DFT results

Compound; Symmetry; Case; Theory; Remark; Result; experimental value
Fe₄O₁₃Sb₅; P1̄; -; mBEEF; not the ground state; magnetic moment 0.9 μB per atom; -
GeSbTe₃; R3m; biaxially strained by +4.5% in the (0001) plane; DFT-LDA; -; average DOS within approximately ±0.2 eV of the Fermi level 0.729 states/eV per atom; -
GeSe; Pmma; -; TM; doubtful: it includes the strain energy of another functional's geometry; formation energy from the elements -0.2 eV/atom; GeSe (Pnma): formation enthalpy -50.3 kJ/mol (298.15 K)
CoMo; Pm3̄m; same cell size and shape as TiCo; WC; -; "average DOS within approximately ±0.2 eV of the Fermi level 1.634 states/eV per atom; average electron speed at the Fermi level 3.121 10⁵ m/s; spin polarisation in the vicinity of the Fermi level -27.41 %; highest spin moment of any atom 1.488 μ_B"; -
NbPtS₆Sn; R3; -; r2SCAN+rVV10; -; "unit-cell parameter a 6.253 Å; c lattice constant 17.13 Å; crystal density 5.145 g/cm^3; mean NN distance 2.418 Å"; -
W3VCrN5; R3m; at 3 GPa; HSE06 hybrid DFT; not the ground state; calculated E_g 0.0 eV; -
Ge₃Si₄Sn; Pmm2; -; r2SCAN meta-GGA; -; largest Sn–ligand distance in the first coordination shell 2.572 Å; -
CdPb₄Se₅; I4/mmm; -; r2SCAN meta-GGA; -; average electron effective mass 0.21 m_e; -
Ru₅Si₄Zr; P4/mmm; -; optB88-vdW; doubtful: it includes the strain energy of another functional's geometry; formation energy from the elements -0.4 eV/atom; -
MnTiW₂; P4/nmm; (001) plane strained biaxially by +2.4%, remaining dimensions unchanged; SevenNet-l3i5 (machine-learned potential); -; "E(ε) − E(0) 23.48 meV/atom; mean biaxial stress (tension positive) 10.04 GPa"; -
C₁₈H₁₂N₂O₂; C2; -; HISS; -; calculated minimum vertical band gap 4.049 eV; -
Cu₄Ni; P4₂/m; -; r2SCAN meta-GGA; -; "unit-cell parameter a 5.656 Å; c lattice constant 7.013 Å; crystal density 9.264 g/cm^3; mean NN distance 2.493 Å; minimum first-shell coordination distance d_min of Ni 2.491 Å; largest Ni–ligand distance in the first coordination shell 2.529 Å"; -